[LDA] NbVFe₂(1 1 0) (space group P4/mmm), 3.9 Å film (remark: doubtful): calculated bandgap energy = 0.00 eV
[GGA-PBEsol] Zr₄AuGa(1 0 1) (space group P4/mcc), 8.4 Å film: calculated bandgap energy = 0.00 eV